Calculated properties

compound  space group  case  functional  remark  result
tetragonal AgCuInGaTe₄(110) slab  I-4  CuInTe₂ termination above Te, from the bulk band edges  DFT-HSE06  -  conduction band minimum below the vacuum level 4.18 eV
Ba2AuSi  R3m  -  r²SCAN+rVV10  -  energy of exfoliation 38.5 meV/Å^2; exfoliation energy per atom 169 meV per atom; monolayer density of states at the Fermi level 0.72 per eV per atom; monolayer work function 2.97 eV; single-layer total magnetization 1.04 μB per formula unit
inverse perovskite Ba₃SiO(100) slab  -  2 Ba termination above Si  r²SCAN+rVV10  The ionisation energy lies outside the usual range, so it may be wrong  γ_surf 0.59 J/m2
orthorhombic C₆H₁₂Cl₂GeSe₂(010) slab  Cmc2₁  H termination above GeCSe₂, from the bulk band edges  DFT-HSE06  -  valence band maximum below the vacuum level 4.91 eV
InGa2Te3  C2/m  -  r²SCAN+rVV10  -  out-of-plane distance between a layer's outermost nuclei 5.77 angstrom; layer-to-layer distance in the crystal 7.76 angstrom; distance of closest approach between atoms of different layers 3.97 angstrom
GaS  R-3m  Ga vacancy  r²SCAN+rVV10 with HSE06 band edges  further charges may be stable  (0/−1) acceptor level above the valence band 0.10 eV; (0/−1) acceptor level below the conduction band 2.32 eV; (−1/−3) transition level above the valence band 2.06 eV; (−1/−3) transition level below the conduction band 0.35 eV
Pb₀.₉₃₈V₀.₀₆₂O  P4/nmm  disordered solid solution  r²SCAN+rVV10  -  volume per atom 19.5 Å^3/atom
rhombohedral ZnAlAsS  R3m  -  r²SCAN with HSE06 band edges  -  p-type limit of EF − EV 0.28 eV; n-type doping limit below the CBM 0.60 eV
orthorhombic hexavanadium tridecaoxide  Fmmm  -  DFT-r2SCAN  -  magnetic moment 0.00 μB per atom
β-Si3N4  P63/m  vacancy of Si next to interstitial O  PBE0  v_Si–O_i(-4) may not be converged; v_Si–O_i can rearrange into a lower defect  (−3/−4) transition level above the valence band 3.81 eV
monoclinic tungstia  P2₁/c  Oᵢ defect, at the defect's most favorable μ limit  r²SCAN with HSE06 band edges  further charges may be stable  formation energy for EF in the middle of the band gap 2.47 eV
InAs0.489Sb0.511  F-43m  random alloy  r²SCAN+rVV10  -  mean nearest-neighbour In–As distance 2.66 angstrom; mean nearest-neighbour In–Sb distance 2.80 angstrom
Co2As  Amm2  (131) surface, ending in 0.5 As (out of CoAs) over 2 As and, on the other side, ending in CoAs0.5 (out of CoAs) over 3 Co  DFT-r2SCAN  -  mean surface energy γ 1.27 J/m2; directionally averaged mean tensile surface stress f 2.1 N/m
monoclinic digallium trisulfide  Cc  Cr(Ga) defect, 4a site at (0.16, 0.4, 0.49)  r²SCAN with HSE06 band edges  -  (+1/0) donor level above the valence band 0.63 eV; (+1/0) donor level below the conduction band 2.31 eV; (0/−1) acceptor level above the valence band 1.65 eV; (0/−1) acceptor level below the conduction band 1.30 eV; (−1/−2) double acceptor level above the valence band 2.82 eV; (−1/−2) double acceptor level below the conduction band 0.13 eV
In4AsP3  P-43m  Si on P's site  r²SCAN+rVV10 with HSE06 band edges  -  unpaired electron count at charge 0 1; unpaired electron count at charge -1 0.00
tetragonal silver cadmium aluminum telluride AgCd₂AlTe₄  I-42m  Mg(Al) defect, at the defect's most favorable μ limit  r²SCAN+rVV10 with HSE06 band edges  -  formation energy at the VBM for charge state 0 1.07 eV; formation energy at the VBM for charge state -1 1.14 eV